| Formula | System | Method | Remark | Result |
|---|---|---|---|---|
| α-cristobalite SiO2(101) with 4.9 single silanols per nm² | surface O atom (bonded to H and Si, and to W of the adsorbate; donating an H bond to O; 0.1 Å below the adsorbate-free surface's top heavy atom) beside the adsorbed product of the step O-WCl3(OH)* + H2O → O-WCl2(OH)2* + HCl (earlier: WCl5 binds at O-H and loses Cl as HCl, then H2O replaces the grafted group's Cl with OH, releasing HCl), coverage 0.61 per nm² | r2SCAN+rVV10 | the product may have lower forms | interatomic distance between bonded O and H atoms 0.97 Å; interatomic distance between bonded O and Si atoms 1.68 Å; surface–adsorbate O–W bond length 2.34 Å; donated H-bond length (H···O) 2.27 Å |
| bare monoclinic HfO2(001) | O atom (bonded to H and C, and to Hf of the surface; donating an H bond to O) of intact adsorbed hexafluoroacetylacetone (enol), coverage 0.95 per nm² | r2SCAN+rVV10 | the surface is metastable, as it has a lower form; at best metastable, as a reacted form is lower; a bond of the surface opens | interatomic distance between bonded O and H atoms 1.05 Å; interatomic distance between bonded O and C atoms 1.47 Å; interatomic distance of the O-Hf bond (adsorbate to substrate) 2.21 Å; donated H-bond length (H···O) 1.54 Å; vertical distance above the highest heavy atom of the adsorbate-free surface 0.6 Å |